Within LDA, Y3AsTe2 [P-3m1] (+1.5% biaxial (0001) strain at constant perpendicular cell length) is found to have a density of states within about 0.2 eV of the Fermi energy of 0.441 states/eV per atom, an E(ε) − E(0) of 6.149 meV per atom and an avg. in-plane stress (+ = tension) of 2.394 GPa. Ir4PdAuZn6 [I4/mmm] (ε_[001] = -1%, uniaxial) was studied in GGA-PBEsol, where its volume equals 13.7 Å³ per atom.